Calculated properties

ωB97M-V/SMD//B3LYP-D4 with no outer waters predicts that aqueous [SbOCl(OH)4]²⁻ (octahedral, singlet) has an intrinsic atomic orbital (IAO) charge of the Sb atom of 2.23 e, an intrinsic atomic orbital (IAO) partial charge of the Cl ligand of -0.64 e, an IAO partial charge on the oxo oxygen of -1.24 e, an IAO group charge averaged over the hydroxide ligands of -0.59 e and a partial charge on the most positive H atom from intrinsic atomic orbital analysis of 0.386 e. r²SCAN predicts that an O atom (bonded to 1 Ga and 3 Zn; 3.09 Å from the defect) at interstitial H (charge +1; as a hydroxyl; nearest metals Zn at 2.5 Å, Zn at 2.5 Å, Zn at 2.7 Å, Zn at 2.9 Å and Zn at 3.2 Å) in Ga-Zn-O in the amorphous phase (Ga:Zn at. ratio 1:2) (remark: not checked against measurements; a learned potential made the glass; includes a lasting rearrangement of the glass; without the cell's charged background, about 0.2 eV higher per unit of positive charge; with the core hole its sign may differ) has an initial-state chemical shift of the O 1s binding energy from its mean in the defect-free film of -0.29 eV and a defect-induced initial-state shift in the O 1s binding energy of the same atom of -0.01 eV. r²SCAN gives an O atom (bonded to 1 In and 3 Zn; 3.37 Å from the defect) at an O vacancy (charge 0; the missing O was bonded to 1 In, 1 Ga and 2 Zn; nearest metals Ga at 1.5 Å, Zn at 1.7 Å, In at 2.3 Å, Zn at 2.6 Å and Zn at 3.3 Å) in amorphous-phase InGaZnO4 (remark: such values missed their lab check; a learned potential made the glass; the sign means little, as η is near 1) a ¹⁷O quadrupolar coupling constant C_Q of -1.81 MHz and a quadrupolar asymmetry parameter η_Q of 0.95. transition-state theory on ωB97M-V//r2SCAN+rVV10 predicts that the reaction GaCl3(g) + H* → GaCl2* + HCl(g) (exchange with a surface group; the two bonds swap partners) at a surface Si atom on H-terminated Si(110) (1.25 nm² supercell) (remark: not checked against measurements; a higher saddle may lie on the way; other bonds change too) has a decadic logarithm of the rate per available site in 1/s, from the gas phase over the barrier, at 1 Torr and 400 °C of -7.1, a decadic logarithm of the rate per available site in 1/s, from the gas phase over the barrier, at 1 Torr and 600 °C of -4.9, a decadic logarithm of the rate per available site in 1/s, from the gas phase over the barrier, at 1 Torr and 800 °C of -3.5, a decadic logarithm of the rate per available site in 1/s, from the gas phase over the barrier, at 1 Torr and 1000 °C of -2.5, a log₁₀ of the first-order rate constant for reaction from the adsorbed state, in s⁻¹, at 400 °C of 0.2 and a log₁₀ of the first-order rate constant for reaction from the adsorbed state, in s⁻¹, at 600 °C of 3.2. r2SCAN+rVV10 predicts that isolated Al atom on a suspended pristine GaS monolayer (as adsorbed, periodic sheet model with 64 atoms) has a top filled electronic level, measured from the vacuum level on the side where the atom sits of -4.11 eV and an absolute LUMO level on the vacuum scale, atom side of -3.67 eV. harmonic transition-state theory on rev-vdW-DF2 predicts that Al(CH3)3Cl(a) → Al(CH3)3(a) + Cl(a) on the Ru(0001) facet (remark: this method missed its lab check on barriers; a bond is so stretched that an adsorbate may be little more than its pieces; the barrier may be far too high, as the path may not begin at the reactant's lowest pose; further bonds break past the saddle) has a log10 of the forward rate constant in s⁻¹ at 200 °C of -2.4, a log10 of the forward rate constant in s⁻¹ at 300 °C of 0.6 and a log10 of the forward rate constant in s⁻¹ at 400 °C of 2.7. r2SCAN+rVV10 predicts that P_Se in free-standing monolayer Janus 2H-MoSSe has a lowest-energy charge state for a mid-gap Fermi level of -1 e. rev-vdW-DF2//r2SCAN+rVV10 predicts that the reaction 1/2 F2(g) → F(surface) on initially bare TiN(100), after adsorbing 16.8 F per nm² (0.71 nm² cell) (remark: not checked against measurements; a rebuilt layer, which a real surface needn't reach; the slab may be too thin) has a ΔE_r averaged over coverage from 0 to this value of -3.68 eV and a mean ΔE_rxn from 11.2 nm⁻² up to this coverage of -3.05 eV. RPBE gives the Σ9 (114)[1-10] symmetric tilt grain boundary in CsCl-type IrAl (remark: not checked against measurements) a W_sep (work of separation) of 3.38 J/m^2. RPBE//rev-vdW-DF2 predicts that splitting of chemisorbed SiClI3 into adsorbed SiI3 and a chlorine adatom on Si-terminated Mo3Si(110) (remark: not checked against measurements) has a ΔE_r (each adsorbed species calculated separately) of -0.33 eV. LDA on r2SCAN+rVV10 geometries gives an MFM capacitor at 0 V (ferroelectric: Pca21 HfO2 (111), both electrodes: Al (111)) (sharp-interface monodomain model, 6 cation planes, fcc Al strained to the film's in-plane cell, cubic fluorite reference for P) (remark: the same calculation in r2SCAN+rVV10 missed its lab check; includes any change in the interface's bonding) a switching-induced shift of the electron injection barrier (P away from minus toward the electrode) of -0.17 eV. r2SCAN on r2SCAN+rVV10 geometries predicts that the adsorbed product of the step O-Hf(MeCp)2(OMe)* + H2O → O-Hf(MeCp)2(OH)* + MeOH (earlier: Hf(MeCp)2Me(OMe) binds at O-H and loses Me as CH4) on monoclinic HfO2(-111) hydroxylated to 2.3 bridged and 2.3 terminal OH groups/nm² (adsorbate coverage of 0.76 per nm²) (remark: the product may have lower forms) has a ΔVL on adsorption with respect to the adsorbate-free substrate of -0.82 eV.